Computed values

TiHf4C2N3 (R3m) (+1.5% uniaxial strain along [0001], other dimensions held) was studied in DFT (PBEsol), where its DOS near EF (about ±0.2 eV) equals 0.258 states/eV per atom, its energy relative to the unstrained structure equals 3.968 meV/atom and its uniaxial stress (tension positive) equals 7.277 GPa.
magnesium indate (I4/mmm) was studied in DFT (PBE) (remark: doubtful), where its DOS near EF (about ±0.2 eV) equals 0.041 states/eV per atom.
HgSnSeTe (Pm) was studied in rVV10 (remark: doubtful: the k-mesh, or the interpolation on it, may be too coarse), where its DOS near EF (about ±0.2 eV) equals 0.433 states/eV per atom.
Ag2La (Imma) (on the lattice of LaZn2) was studied in DFT (PBEsol), where its DOS near EF (about ±0.2 eV) equals 0.709 states/eV per atom.
Within PW91, Co4WTa (F-43m) (spins alternating (001) planes) is found to have a DOS near EF (about ±0.2 eV) of 1.723 states/eV per atom and a maximum site-projected spin moment of 0.002 Bohr magnetons.
Within DFT (PBE), SnCdAgIr (P21) (+1.6% biaxial strain in the (100) plane, other dimensions held) is found to have a DOS near EF (about ±0.2 eV) of 0.257 states/eV per atom, an energy relative to the unstrained structure of 5.305 meV/atom and an average in-plane stress (tensile positive) of 2.833 GPa.
Within TPSS, WZr2HfC4 (Cm) is found to have a DOS near EF (about ±0.2 eV) of 0.291 states/eV per atom.
Within DFT (PBE), NbO2 (I41/amd) is found to have a DOS near EF (about ±0.2 eV) of 0.245 states/eV per atom.
AgLi3 (P63/mmc) was studied in TPSS, where its DOS near EF (about ±0.2 eV) equals 0.355 states/eV per atom.
SbVAs2F2 (P-6m2) was studied in r2SCAN meta-GGA, where its DOS near EF (about ±0.2 eV) equals 0.326 states/eV per atom.
In3NPAs (P3m1) was studied in DFT (PBE), where its DOS near EF (about ±0.2 eV) equals 0.121 states/eV per atom.
Within DFT (PBEsol), vacancy-ordered double perovskite WRb2Cl6 (-1% biaxial strain in the (111) plane) is found to have a DOS near EF (about ±0.2 eV) of 1.115 states/eV per atom, an energy relative to the unstrained structure of 0.943 meV/atom and an average in-plane stress (tensile positive) of -0.364 GPa.
SbNbH8 (C2/m) was studied in PBE+D3(BJ), where its DOS near EF (about ±0.2 eV) equals 0.204 states/eV per atom.
A sheet of ReSeTe was studied in DFT (PBEsol), where its DOS near EF (about ±0.2 eV) equals 0.900 states/eV per atom.
IrFeCTe (Pmn21) was studied in DFT (PBEsol), where its DOS near EF (about ±0.2 eV) equals 0.590 states/eV per atom and its maximum site-projected spin moment equals 1.303 Bohr magnetons.
Within DFT (PBE), MnCdSeTe (P3m1) is found to have a DOS near EF (about ±0.2 eV) of 0.303 states/eV per atom, an average Fermi velocity of 3.099 10⁵ m/s, a spin polarization near the Fermi level of -2.27 % and a maximum site-projected spin moment of 4.119 Bohr magnetons.